DFT results

revTPSS predicts that SnPbCd2Zn4Te8 (#6) (under biaxial strain of +2.4% in the (010) plane) has a theoretical smallest direct gap of 1.449 eV.